Co(0001) (clean surface), surface Co atom (bonded to 9 Co, and to F of the adsorbate; 0.1 Å above the adsorbate-free surface's top heavy atom; one of 4 alike) beside reacted XeF2 (split into Xe (with no bond to the surface) and 2 × F (on Co)), surface coverage 1.19 nm⁻²
functional: r²SCAN+rVV10
remark: other products may be lower
shortest bond length Co-Co: 2.40 Å
longest bond length Co-Co: 2.60 Å
bond length Co-F (to the adsorbate): 2.02 Å